Simulation summary

* CoReO4 (C2/m): HSE06 hybrid DFT net moment 0.00 μB per atom
* Ni4Al3Ge (R3): r2SCAN meta-GGA net moment 0.00 μB per atom
* CoGe2As4 (P-3m1): r2SCAN meta-GGA net moment 0.00 μB per atom
* Sr2Be2O3Te (P-6): HSE06 hybrid DFT net moment 0.00 μB per atom
* Al2SnS4 (I4): r²SCAN+rVV10 net moment 0.00 μB per atom
* GeMo2Te4Cl2 (P-3m1): rev-vdW-DF2 net moment 0.00 μB per atom
* Mg9Zn2O10(OH)F (P2/m): r²SCAN+rVV10 net moment 0.00 μB per atom
* LiBaBO3 (P2_13): r2SCAN meta-GGA net moment 0.00 μB per atom